DFT results

Compound	Space group	System	Method	Remark	Result	measured
MgTi3N	Pm-3m	-	DFT (r2SCAN)	-	lattice parameter along the a axis 4.183 Å; ρ_calc 4.127 g/cm^3; ⟨d_NN⟩ 2.265 Å	-
cadmium orthogermanate	I-42d	-	DFT (PBEsol)	-	m_e* 0.22 m_e	Cd2GeO4 (amorphous): electron mass = 0.33 m_e
La2NiGaO6	C2/m	(001)-layered antiferromagnetic order	DFT (PBEsol)	-	magnetic moment 0.0 μB/atom	-
YGaN2	R-3m	-	hybrid DFT (HSE06)	-	calculated VBM–CBM gap 2.6 eV	-
Rb2AgHoF6	P4/mmm	-	mBEEF	doubtful: it includes the strain energy of another functional's geometry	ΔE vs. I4/m order 59.57 meV per atom	-
IrNi5	P-62m	(0001) plane strained biaxially by -1.5%	hybrid DFT (HSE06)	-	calculated VBM–CBM gap 0.0 eV	-
C2F6Te	P2_1/m	-	DD-RSH-CAM	-	calculated lowest direct band-gap energy E_dir 5.494 eV	-
Tl2ZnSnSe4	I-42m	-	DFT (r2SCAN)	-	V/N 28 Å3/atom	-